Computed values

one H<sub>2</sub>S molecule on a defect-free, unsupported hexagonal SiO<sub>2</sub> bilayer membrane, at the TS for diffusion through the layer
functional: r2SCAN+rVV10
mean in-plane displacement of the closest O atoms away from the guest (opening widening): 0.17 Å
mean in-plane displacement of the closest Si atoms away from the guest (opening widening): 0.05 Å